Calculations on the antifluorite Mg2Si (110) surface (11.2 Å film) with r2SCAN yield an ionization energy of 4.08 eV.
With PBE+D3(BJ), we obtain for a freestanding sheet of AsBrSb4Te4 (Cm, no. 8) (1 layer) (remark: doubtful) an ionization energy of 5.27 eV.
With LDA, we obtain for the rutile GeO2 (100) surface (9.0 Å film) an ionization energy of 8.60 eV.
Calculations on the (010) surface of SiGe (Pmm2) (13.9 Å film, hydrogen-capped) with rVV10 yield an ionization energy of 4.62 eV.
Calculations on the BiLi3 (0001) surface (P63/mmc, no. 194) (4.2 Å film) with HSE06 yield an ionization energy of 3.26 eV. As measured, BiLi3 (Fm-3m) has an ionisation energy of 3.6 eV (photoemissive threshold).
With PBE, we obtain for the MgO3Zn2 (010) surface (Imm2, no. 44) (4.9 Å film) an ionization energy of 5.86 eV.
Calculations on the alpha-quartz O2Si (0001) surface (7.4 Å film) with r2SCAN yield an ionization energy of 8.82 eV. Experiment gives O2Si (amorphous) an ionisation energy of 9.4 eV.
Calculations on the (0001) surface of β-Ge3N4 (P63/m) (7.8 Å film) with HSE06+D3(BJ) yield an ionization energy of 6.75 eV.
With r2SCAN, we obtain for a sheet of MoTeSe an ionization energy of 5.22 eV.
With PBE0@PBE, we obtain for the ferroelectric LiO3Ta (11-20) surface (10.4 Å film) an ionization energy of 8.24 eV.
With PBEsol, we obtain for the AlAsIn2Sb2 (11-20) surface (P3m1, no. 156) (6.6 Å film) an ionization energy of 4.90 eV.
Calculations on the (100) surface of In2O3 (C2/m) (5.8 Å film) with HSE06@PBE yield an ionization energy of 7.40 eV. Measurements on In2O3 (Ia-3) find an ionisation energy of 8.15 eV.